compound & system & functional & remark & minimum segregation energy over all sites, relative to a substitutional site in bulk CoSi$_2$ (negative if bound) [eV] \\
\hline
Cl on the Co site at the Σ11 (113)[1-10] symmetric tilt grain boundary in fluorite CoSi$_2$ & one solute atom per 0.94 nm² & RPBE & not checked against measurements; the solute relaxes over 1 Å off that site & -0.79 \\